First-principles data

Within DFT-LDA, cesium lead iodide dibromide (space group Cmc21) is found to have a theoretical Eg of 2.51 eV. Fe2CrMn (space group Immm) was studied in r²SCAN (remark: doubtful), where its theoretical Eg equals 0.00 eV.